Simulation summary

- monoclinic hafnium oxide (P21/c, #14), O vacancy, in its lowest form at each charge: DD-r2SCAN (remark: not checked against measurements) (2+/+) double donor level above the valence band 4.03 eV, pressure dependence of the (+2/+1) level above EV, d(ET − EV)/dP -9 meV/GPa, rate of change with pressure of EC − ET for the (+2/+1) level 17 meV/GPa
- 4H-silicon carbide, Si vacancy, on the hexagonal site of Si, net spin 2 μB at charge 0 and 3 μB at charge -1, in a metastable form at charge 0: DD-r2SCAN (remark: may be a broken-symmetry spin state) (0/-) acceptor level above the valence band 1.44 eV, (0/-) acceptor level below the conduction band 2.06 eV
- alpha-Si3N4 (P31c), Re on Si's site, on the 6c site with 4 N neighbours at a mean 1.74 Å: DD-RSH-CAM (remark: spin-orbit coupling matters here, and is left out; less sure for a partly filled d or f shell) (2+/+) double donor level above the valence band 0.90 eV, (2+/+) double donor level below the conduction band 6.36 eV, (+/0) donor level above the valence band 3.00 eV, (+/0) donor level below the conduction band 4.25 eV, (0/-) acceptor level above the valence band 4.26 eV, (0/-) acceptor level below the conduction band 2.99 eV